Calculated properties

When a neutral Ge atom on Ga's site in clean GaAs(111)B-2×2 (1.66 nm² cell) is calculated with RPBE//r2SCAN+rVV10 (remark: r2SCAN+rVV10 missed its lab check; a structure isn't fully relaxed; includes a rearrangement of the surface; its electronic state is in doubt), the ΔE_seg (L6 → L4), <0 favourable is -0.15 eV.